Simulation summary

Sr2CuO3 (Immm), Pd on the Cu site, on 1 of 5 sublattice sites / GGA-PBEsol / electronic density of states near the Fermi level (within about 0.4 eV): 0.110 states/eV per atom
TaCo3 (I4/mmm) / GGA-PBEsol / electronic density of states near the Fermi level (within about 0.4 eV): 1.263 states/eV per atom
Lu5Tl3 (P63/mcm) / HSE06 hybrid DFT / electronic density of states near the Fermi level (within about 0.4 eV): 0.700 states/eV per atom
alpha-Ta2C, Ga on the Ta site, on 1 of 18 sublattice sites / HSE06 hybrid DFT / electronic density of states near the Fermi level (within about 0.4 eV): 0.195 states/eV per atom
Ba2AgGa4Ge3 (P-4m2) / GGA-PBEsol / electronic density of states near the Fermi level (within about 0.4 eV): 0.353 states/eV per atom
Ti10VSb5 (C2), neutral Sb vacancy defect (next to 8 Ti and 2 V), 32-atom simulation cell / HSE06 hybrid DFT (remark: doubtful: the average over energy may be far from the value at the Fermi level itself, and can even change the other way) / electronic density of states near the Fermi level (within about 0.4 eV): 0.625 states/eV per atom
MnNi6Zn (P4/mmm), neutral Ni vacancy defect (site 2 of 2), 32-atom simulation cell / optB88-vdW / electronic density of states near the Fermi level (within about 0.4 eV): 1.202 states/eV per atom / spin polarization around the Fermi energy: -9.47 % / total magnetization of the cell: 21.84 Bohr magnetons / largest local magnetic moment (spin contribution): 3.222 Bohr magnetons
Nb3WRh4Ni8 (I4/mmm) / DFT-LDA / electronic density of states near the Fermi level (within about 0.4 eV): 0.826 states/eV per atom